a-SiO<sub>2</sub> (4.1 OH/nm²), reaction O-[C3H9Si]* + Ru(EtCp)2 → O-Ru(EtCp)* + [C3H9Si]EtCp (Ru(EtCp)2 = bis(ethylcyclopentadienyl)ruthenium) at a full inhibitor layer of (diethylamino)trimethylsilane (bound by SiMe3(NEt2) + H* → SiC3H9* + C4H11N; 2.8 per nm²), less one molecule per cell,, supercell area of 1.45 nm²; HSE06-D3(BJ)//r2SCAN+rVV10 (remark: not checked against measurements; a higher saddle may lie on the way; from a constrained structure, not a true saddle; one patch of a glass that a learned potential made; the slab has a lower form); transition-state energy relative to the separated reactants 3.32 eV; ΔE‡ (from the adsorbed state) 4.24 eV